First-principles data

## Lu4Al3GaC4 (Cm)
r2SCAN+SOC results
calculated band gap: 0.00 eV

## HfTiSe3Te (Pm)
r2SCAN+D3(BJ) results
calculated band gap: 0.00 eV

## Li5CuO4 (C2/m)
N12-SX results
calculated band gap: 2.94 eV

## LiLaAg2P2, (10-10) film, about 15 Å thick (on the ordered crystal's own axes)
AM05 results
remark: doubtful: the gap is so narrow that the bands may be crossed or inverted
calculated band gap: 0.02 eV

## Mg2CdO3 (Cc), (0 1 0) surface, 10.1 Å film
HISS results
calculated band gap: 3.97 eV

## CsAuSe2S (C2/c), (0 0 1) surface, 14.1 Å film
sX-LDA results
calculated band gap: 2.15 eV

## Y3N2 (R-3m), (11-20) surface, 3.5 Å film
HSE03 results
calculated band gap: 0.00 eV

## HfMoSn3Se10 (Cm), nanosheet, 1 layer
TM results
calculated band gap: 0.00 eV

## Ca2NiCuSn4 (Amm2), (0 1 0) surface, 10.9 Å film
r2SCAN results
calculated band gap: 0.00 eV

## SrGa2Si2 (P-3m1)
HSE06 results
calculated band gap: 0.00 eV

## Sb4As2TeSe3 (Cm)
LDA results
calculated band gap: 0.00 eV

## CoAl6Ge2 (P-62m)
HISS results
calculated band gap: 0.00 eV

## PbAt2 (R-3m)
r2SCAN+rVV10+SOC results
calculated band gap: 0.58 eV

## PtCuAl4 (C2/m), (0 0 1) surface, 14.1 Å film
SG4 results
calculated band gap: 0.00 eV

## Li2O (P42/mnm), (0 0 1) surface, 9.2 Å film
GW (G0W0@r2SCAN) results
remark: doubtful
calculated band gap: 5.62 eV
expt.: bulk Li2O (Fm-3m): band gap = 8.0 eV (single crystal)

## CaRhSi (P4/nmm), (100) surface, 10.2 Å film
HISS results
calculated band gap: 0.00 eV